- intermetallic CuNi (No. 123), 3/3 superlattice: DFT (PBE) density 8.899 g/cm³, ⟨d<sub>NN</sub>⟩ 2.498 Å, cell parameter a 2.526 Å, length of lattice vector c 10.72 Å, avg. distance from Ni to its 12 NNs 2.504 Å, avg. distance from Cu to its 12 NNs 2.550 Å
- GeSc<sub>2</sub>Se<sub>2</sub>Te<sub>2</sub>, 2D form, 2L, θ = 180°, Se atop Se: rev-vdW-DF2 (remark: doubtful: the gap is so narrow that the bands may be crossed or inverted) theoretical minimum direct band gap 0.484 eV
- Na<sub>2</sub>Cs<sub>2</sub>TeS (No. 11), 2/2 superlattice: DFT (PBE) density 3.606 g/cm³, ⟨d<sub>NN</sub>⟩ 3.177 Å, cell parameter a 8.379 Å, unit cell dimension b 5.093 Å, length of lattice vector c 10.18 Å, cell angle beta (conventional cell) 90.12 degrees
- potassium sodium lithium telluride (KNaLi<sub>2</sub>Te<sub>2</sub>) (No. 51), 1/1 superlattice: MACE-MPA-0+D3(BJ) (machine-learned potential) formation energy from the elements -1.06 eV per atom
- Ga<sub>3</sub>InAs<sub>2</sub>P<sub>2</sub> (No. 6), 2/2 superlattice: PW91 theoretical E<sub>g</sub> 0.71 eV
- ScSbSe<sub>2</sub>Te, 2D form: PBE+D3(BJ) formation energy from the elements -0.73 eV per atom
- V<sub>2</sub>NbHfTa<sub>2</sub>C<sub>4</sub> (No. 6), 1/1 superlattice: MACE-MPA-0 (machine-learned potential) volume 12.3 Å^3/atom
- Ti<sub>2</sub>PI (No. 187): revTPSS volume 18.3 Å^3/atom
- Zn4TeSeS2 (Cm, No. 8), 1/1 superlattice: SevenNet-l3i5 (machine-learned potential) elastic Debye temperature θ<sub>D</sub> 243.0 K
- VMoS<sub>2</sub>Se<sub>2</sub> (No. 156): PBE+D3(BJ) cell parameter a 3.214 Å, length of lattice vector c 12.13 Å, density 5.645 g/cm³, ⟨d<sub>NN</sub>⟩ 2.415 Å, avg. distance from Se to its 3 NNs 2.505 Å
- GeC<sub>3</sub> (No. 115): GW (G0W0 from PBE) theoretical E<sub>g</sub> 2.12 eV
- CdCl2, sheet, two layers, turned 180°, Cl over Cl: PBE+D3(BJ) ionization potential 7.97 eV
- intermetallic Hf<sub>3</sub>Zr<sub>3</sub>AlSn (No. 148), 2/2 superlattice: DFT (r2SCAN) density 9.254 g/cm³, ⟨d<sub>NN</sub>⟩ 2.831 Å, cell parameter a 7.854 Å, length of lattice vector c 19.25 Å, avg. distance from Zr to its 14 NNs 3.232 Å, avg. distance from Hf to its 14 NNs 3.223 Å
- strontium cobalt arsenide (SrCo<sub>2</sub>As<sub>2</sub>) (No. 139): TPSS D(E) averaged from about 0.4 eV below to about 0.4 eV above E<sub>F</sub> 0.678 states/eV per atom, spin polarization P close to the Fermi level 20.07 %, maximum site-projected spin moment 0.544 μB
- MgGeAs<sub>2</sub> (magnesium germanium arsenide) (No. 122): DFT (PBE) theoretical E<sub>g</sub> 0.56 eV
- In2AlGaSSe3 (P3m1), 1 + 1 superlattice: PET-OMat-S+D3(BJ) (machine-learned potential) G<sub>H</sub> 17.67 GPa, VRH-averaged elastic modulus E 44.85 GPa, elastic stiffness coefficient c<sub>11</sub> 79.46 GPa, elastic stiffness coefficient c<sub>12</sub> 27.92 GPa, elastic stiffness coefficient c<sub>13</sub> 13.31 GPa, elastic stiffness coefficient c<sub>33</sub> 42.51 GPa
- SnGeSTe (No. 99): DFT (PBEsol) density 5.594 g/cm³, ⟨d<sub>NN</sub>⟩ 2.673 Å, cell parameter a 4.112 Å, length of lattice vector c 6.162 Å, average distance from S to the nearest atom 2.418 Å
- titanium molybdenum germanide (TiMoGe<sub>2</sub>) (No. 187): DFT-LDA (remark: doubtful: it includes the strain energy of another functional's geometry) formation energy from the elements -0.28 eV per atom
- CdMg<sub>2</sub>AsP (No. 115), 2/2 superlattice: MACE-MPA-0 (machine-learned potential) formation energy from the elements -0.36 eV per atom
- cesium potassium aluminum fluoride (CsKAl<sub>2</sub>F<sub>8</sub>) (No. 115), 1/1 superlattice: DFT (r2SCAN) density 2.982 g/cm³, ⟨d<sub>NN</sub>⟩ 1.886 Å, cell parameter a 7.360 Å, length of lattice vector c 3.885 Å, avg. distance from K to its 8 NNs 2.951 Å, avg. distance from Cs to its 8 NNs 2.992 Å
- GeScSbSe<sub>4</sub>, 2D form, parallel bilayer, Se-on-Se stacking: PBE+D3(BJ) (remark: doubtful: the gap is so narrow that the bands may be crossed or inverted) theoretical E<sub>g</sub> 0.02 eV
- SnS2, sheet, two layers, parallel, S over Sn: hybrid DFT (HSE06) ionization potential 7.33 eV
- TiSnO4 (Cmmm), 1 + 1 superlattice: DFT (PBE) bulk modulus 193 GPa
- AlAg (P4/nmm), 2 + 2 superlattice: DFT (PBE) D(E) averaged from about 0.4 eV below to about 0.4 eV above E<sub>F</sub> 0.362 states/eV per atom, direction-averaged ω<sub>p</sub> 8.464 eV, in-plane Drude plasma frequency 9.127 eV, bare c-axis plasma frequency ω<sub>p</sub>,c 6.953 eV, bulk resistivity × MFP, directional mean 7.858 10⁻¹⁶ Ω m², ab-plane ρ × λ 6.612 10⁻¹⁶ Ω m²